Simulation summary

Compound	System	Method	Remark	log10 of the equilibrium fractional coverage by the intact molecule at 250 °C, ignoring reactions
amorphous SiO₂ with 4.1×10¹⁴ OH/cm²	tetrakis(dimethylamido)hafnium adsorbed on a full inhibitor layer of butylphosphonic acid (bound by BuPO3H2 + OH* → PC4H10O3* + H2O; 3.4 per nm²), less one molecule per cell,, lateral cell area 1.45 nm², under 10 Pa of gas	transition-state theory on rev-vdW-DF2//r2SCAN+rVV10	not checked against measurements; one patch of a glass that a learned potential made; the slab has a lower form; with estimated vibrations	-7.3
a-Si₃N₄ surface bearing 4.3 NH₂ groups and 4.3 NH groups per nm²	tricarbonyl(trimethylenemethane)ruthenium adsorbed on a full inhibitor layer of dichlorodimethylsilane (bound by SiMe2Cl2 + H* → SiC2H6Cl* + HCl; 2.6 per nm²), less one molecule per cell,, lateral cell area 1.16 nm², under 10 Pa of gas	transition-state theory on optB88-vdW//r2SCAN+rVV10	not checked against measurements; one patch of a glass that a learned potential made; the slab has a lower form; with estimated vibrations	-6.8